According to PBEsol ΔSCF on r2SCAN+rVV10 geometries, an F atom (bonded to B, and to Ru of the surface) of intact adsorbed BF3 on Ru(0001), with a quarter layer of O in hcp hollows (2×2) (coverage 0.99 per nm²) (remark: not checked against measurements) has a F 1s binding energy plus the adsorbate-free surface's work function minus the 1s binding energy of F bonded to B in gaseous BF3 of -4.60 eV.
At the RPBE ΔSCF on r2SCAN+rVV10 geometries level, an F atom (in F4W; bonded to W; one of 2 alike) of reacted WF6 (split into F4W (on Si and Ti), F (on Si and Ti) and F (on Ti)) on clean (001)-oriented C54 TiSi2 surface (0.64 nm⁻² coverage) (remark: not checked against measurements; the thin slab distorts; the surface is metastable, as it has a lower form; other products may be lower) shows a F 1s binding energy plus the adsorbate-free surface's work function minus the 1s binding energy of F bonded to W in gaseous WF6 of -4.96 eV.
At the PBEsol ΔSCF on r2SCAN+rVV10 geometries level, an F atom (bonded to S; F-S 1.57 Å; one of 2 alike) of intact adsorbed SF4 on uncovered (111) face of iridium (0.98 nm⁻² coverage) (remark: not checked against measurements; at best metastable, as a reacted form is lower) shows a ΔEB(F 1s) vs. SF4(g) (F bound to S, 1.56 Å from its heavy neighbor) after adding the work function Φ of the adsorbate-free surface of -3.03 eV.
According to PBEsol ΔSCF on r2SCAN geometries, the fluorine–oxygen complex (F_i–O_i) in diamond cubic Si (Fd-3m) (charge +1, atom: F with 2 Si at 1.72 to 1.82 Å, part of the defect) (remark: such values missed their lab check, which had only other elements; one k-point can split like atoms by about 0.3 eV) has a F 1s core-level binding energy shift relative to interstitial F in charge state +1 of -0.01 eV.
According to RPBE ΔSCF on r2SCAN+rVV10 geometries, an F atom (in F5Mo; bonded to Mo) of the adsorbed product of the step MoF6 → MoF5* + F* on bare TiN(100) (coverage 0.86 per nm²) (remark: not checked against measurements; the program warned about the relaxation's electronic state; may be in another magnetic state; the product may have lower forms) has a F 1s binding energy plus the adsorbate-free surface's work function minus the 1s binding energy of F bonded to Mo in gaseous MoF6 of -7.19 eV.
According to r2SCAN ΔSCF on r2SCAN+rVV10 geometries, an F atom (bonded to C, and to Zr of the surface) of intact adsorbed hexafluoroacetylacetone (enol) on clean m-ZrO2(-111) (0.75 nm⁻² coverage) (remark: not checked against measurements; at best metastable, as a reacted form is lower) has a F 1s binding energy shift relative to F bonded to C in gas-phase hexafluoroacetylacetone (1.35 Å from its heavy neighbor) of -1.66 eV, an initial-state part of the F 1s shift (relative to F bonded to C in gaseous Hhfac, 1.35 Å from its heavy neighbour) of 0.09 eV and a final-state (screening) part of the F 1s shift (relative to F bonded to C in gaseous Hhfac, 1.35 Å from its heavy neighbour) of -1.75 eV.
According to r2SCAN ΔSCF on r2SCAN+rVV10 geometries, an F atom (bonded to N; one of 3 alike) of intact adsorbed NF3 on hydroxyl-covered monoclinic HfO2(-111) with OH densities of 2.3 nm⁻² (terminal) and 2.3 nm⁻² (bridging) (0.76 nm⁻² coverage) (remark: not checked against measurements; at best metastable, as a reacted form is lower; less sure, as electrons probably drifted into a level that the hole pulls down) has a F 1s core-level shift (CLS) from the line of F bound to N in gas-phase NF3 of -1.26 eV and a final-state term of ΔBE(F 1s) vs. gas-phase NF3 (reference F bonded to N) of -1.80 eV.
According to PBEsol ΔSCF on r2SCAN+rVV10 geometries, an F atom (bonded to C; one of 2 alike) of intact adsorbed CF3COOH on clean α-Al2O3(0001) (0.73 nm⁻² coverage) (remark: not checked against measurements; at best metastable, as a reacted form is lower; a bond of the surface opens) has a F 1s core-level shift (CLS) from the line of F bound to C in gas-phase CF3COOH of -0.84 eV.
According to r2SCAN ΔSCF, the hafnium–fluorine complex (Hf_In–F_i) in ZnGaInO4 (P2/m) (Ga and Zn ordered in rows, charge 0, on the In site with 6 O at 2.17 to 2.23 Å, atom: F with 1 Hf at 2.20 Å, 7 O at 2.27 to 2.69 Å, 2 Zn at 2.29 Å, 1 Ga at 2.32 Å and 2 In at 2.54 to 2.55 Å, part of the defect) (remark: such values missed their lab check, which had only other elements) has a F 1s BE shift referenced to the fluorine-on-oxygen defect with charge +1 of -2.03 eV, an initial-state F 1s binding-energy shift with respect to the F_O defect with charge +1 of -2.20 eV and a final-state contribution to the F 1s core-level shift relative to F on the O site in charge state +1 of 0.17 eV.
According to r2SCAN ΔSCF on r2SCAN+rVV10 geometries, an F atom (in F4Mo; bonded to Mo; one of 3 alike) of reacted MoF6 (split into F4Mo (on Co and Si) and 2 × F (on Si)) on clean CoSi2(111) surface with Si–Co–Si trilayer termination (0.91 nm⁻² coverage) (remark: not checked against measurements; other products may be lower) has a F 1s binding energy plus the adsorbate-free surface's work function minus the 1s binding energy of F bonded to Mo in gaseous MoF6 of -3.53 eV, an initial-state term of ΔEB(F 1s) relative to F attached to Mo in MoF6 gas, after adding the work function Φ of the adsorbate-free surface of -0.64 eV and a screening term in ΔEB(F 1s) relative to Mo-bound F in MoF6(g), with the adsorbate-free work function φ added to the Fermi-referenced EB of -2.89 eV.
According to RPBE ΔSCF on r2SCAN+rVV10 geometries, an F atom (in C4F3; bonded to C; one of 3 alike) of reacted hexafluorobutadiene (split into 3 × F (on W) and C4F3 (on W)) on uncovered (110) face of tungsten (0.88 nm⁻² coverage) (remark: not checked against measurements; other products may be lower) has a ΔEB(F 1s) vs. C4F6(g) (F bound to C, 1.31 Å from its heavy neighbor) after adding the work function Φ of the adsorbate-free surface of -4.32 eV.
According to RPBE ΔSCF on r2SCAN+rVV10 geometries, an F atom (in F5W; bonded to W, and to Mo of the surface; one of 4 alike) of the adsorbed product of the step WF6 → WF5* + F* on uncovered (110) face of molybdenum (0.89 nm⁻² coverage) (remark: not checked against measurements; the product may have lower forms) has a F 1s binding energy plus the adsorbate-free surface's work function minus the 1s binding energy of F bonded to W in gaseous WF6 of -4.04 eV.
According to PBEsol ΔSCF on r2SCAN+rVV10 geometries, an F atom (in F5W; bonded to W; F-W 1.92 Å) of the adsorbed product of the step N-H* + WF6 → N-WF5* + HF on (0001) face of beta-Si3N4 bearing 6.0 NH2 and 6.0 NH species per square nanometre (0.67 nm⁻² coverage) (remark: not checked against measurements; the product may have lower forms; less sure, as electrons probably drifted into a level that the hole pulls down) has a F 1s core-level shift (CLS) from the line of F bound to W in gas-phase WF6 of -6.05 eV.
At the PBEsol ΔSCF on r2SCAN+rVV10 geometries level, an F atom (in F5Mo; bonded to Mo, and to Ti of the surface; F-Mo 2.21 Å, F-surface Ti 1.92 Å) of reacted MoF6 (split into F5MoO (with O from the slab, on Ti) and F (on Ti)) on surface-hydroxylated anatase TiO2(001) (4.7 OH_t/nm²) (0.78 nm⁻² coverage) (remark: not checked against measurements; the real surface's full reconstruction is left out; other products may be lower) shows a F 1s core-level shift (CLS) from the line of F bound to Mo in gas-phase MoF6 of -2.44 eV.
According to r2SCAN ΔSCF on r2SCAN+rVV10 geometries, an F atom (in C2HF3O2; bonded to C; one of 3 alike) of reacted CF3COOH (turned into C3H4F3O2 (with CH3 from the slab, on Si)) on α-cristobalite SiO2(101) surface with 2.4 OSi(CH3)3 and 2.4 OH groups per nm² (0.61 nm⁻² coverage) (remark: not checked against measurements; one of several forms of this termination; other products may be lower) has a F 1s core-level shift (CLS) from the line of F bound to C in gas-phase CF3COOH of -1.55 eV, an initial-state component of the F 1s binding energy shift with respect to F bound to C in gaseous CF3COOH of -0.73 eV and a final-state term of ΔBE(F 1s) vs. gas-phase CF3COOH (reference F bonded to C) of -0.82 eV.
At the HSE06 ΔSCF on r2SCAN+rVV10 geometries level, an F atom (in F3Si; bonded to Si, and to Al of the surface) of reacted SiF4 (split into F3Si (on Al and N) and F (on Al)) on bare AlN(10-10) (coverage 1.08 per nm²) (remark: not checked against measurements; other products may be lower) shows a F 1s core-level shift (CLS) from the line of F bound to Si in gas-phase SiF4 of -1.71 eV.